Simulation summary

Calculations on a neutral Au vacancy in La5Pd2Au in I4/mcm (32-atom cell) with HSE12s yield a density of states within about 0.4 eV of the Fermi level of 0.953 states/eV per atom.